formula & symmetry & system & functional & atomic volume [Å³ per atom] \\
\hline
tetragonal Cu$_{3}$AsTe$_{4}$ & I$\bar{4}$2m & -1% uniaxial strain along [100] & r²SCAN & 26.4 \\